Computed values

HSE06 ΔSCF on r2SCAN geometries gives the F_i–H_i center in monoclinic GaInO4Zn [P2/m] (Ga and Zn ordered in rows, charge 0, atom: O with 1 H at 0.97 Å, 2 Ga at 1.84 to 2.06 Å and 1 F at 2.24 Å, 1.0 Å from the defect) (remark: such values missed their lab check) an O 1s XPS chemical shift vs. the equivalent site in the defect-free crystal of 1.30 eV and an O 1s binding energy minus its site-averaged value in the defect-free lattice of 1.58 eV.
r2SCAN+rVV10 on r2SCAN geometries predicts that an extra Ca atom in hydrogenated amorphous silicon nitride (SiN:H) with 20% H (mean over cells' lowest sites) (remark: not checked against measurements; the glass is a bond-switching model; the guest binds to a flaw of the glass in some cells; a charge between them is left out, as it didn't stay on the guest) has a (2+/0) thermodynamic transition level above the valence band edge of 1.68 eV.